At the LDA level, a two-dimensional structure of GeSnSe4 shows an electron affinity of 5.87 eV.
At the revPBE+SOC level, a sheet of WMoS4 (-0.75% uniaxial strain in its plane, at right angles to a shortest lattice vector) shows an electron affinity of 4.05 eV.